Simulation summary

Q: What does PET-OMat-S (machine-learned potential) give for Mn2Ag2AsS6 in C2/m (remark: not the ground state)?
A: The E_form is -0.3 eV atom⁻¹.